{"compound": "4H-GaSe", "system": "Fe_Ga center (site 1 of 4), 12.5% Fe", "method": "DFT-LDA", "remark": "doubtful: the moment doesn't fit the electron count, so bands are partly filled on this k-mesh", "M_tot per cell [Bohr magnetons]": 2.188, "largest on-site spin moment [Bohr magnetons]": 2.196}